Computed values

Au1 Ba1 Ni1 P1 (P4/nmm), (101) face, 3.7-Å-thick slab by GAM → calculated E_g^dir 0.391 eV
thortveitite-type Sc2Ge2O7 (C2/m), (110) face, 10.3-Å-thick slab by HSE06 hybrid DFT → calculated E_g^dir 5.932 eV
Hg1 S1 (Pmmn), (100) face, 4.2-Å-thick slab by HSE06 hybrid DFT → calculated E_g^dir 2.497 eV; vs experiment: bulk Hg1 S1 (P3121): band gap = 2.1 eV (red form)
Cd1 Pb2 S3 (Imm2), (100) face, 8.4-Å-thick slab by HSE06 hybrid DFT → calculated E_g^dir 1.943 eV
Pb2 S2 Sn1 Te1 (P-3m1), (11-20) face, 4.3-Å-thick slab by HSE06 hybrid DFT → calculated E_g^dir 2.189 eV
Cd2 Hg1 S1 Se2 (I-4m2), (100) face, 8.5-Å-thick slab by DFT-LDA → calculated E_g^dir 0.889 eV
Cd2 O1 S1 (Cm), (010) face, 3.9-Å-thick slab by DFT-LDA → calculated E_g^dir 1.827 eV
cotunnite PbCl2 by HSE06 hybrid DFT → calculated E_g^dir 4.257 eV; vs experiment: band gap = 4.88 eV (orthorhombic, 298 K)
As4 Be1 Cd1 Sn2 (I-4), (100) face, 5.8-Å-thick slab by HSE06 hybrid DFT → calculated E_g^dir 1.183 eV
TiGeO4 (P21/c), (001) surface, 4.9 Å film by r2SCAN meta-GGA → calculated E_g^dir 2.906 eV
Ga1 N4 P1 Zn2 (I-4), (100) face, 8.9-Å-thick slab by DFT-LDA → calculated E_g^dir 0.719 eV
As3 Ga1 In2 (C222_1) by HSEsol → calculated E_g^dir 0.540 eV
Al2 As2 Sr1 (P6_3/mmc) by GW (G₀W₀@r2SCAN) → calculated E_g^dir 1.570 eV
Ba1 Ga1 Ir1 O6 (P312) by HSE06 hybrid DFT (remark: doubtful) → calculated E_g^dir 1.137 eV
Al1 Mg2 Na1 S4 (I-42m), (100) face, 6.0-Å-thick slab by HSE06 hybrid DFT → calculated E_g^dir 2.937 eV
Cd1 Ga2 Hf1 O6 (P-3m1), (11-20) face, 6.8-Å-thick slab by HISS → calculated E_g^dir 4.152 eV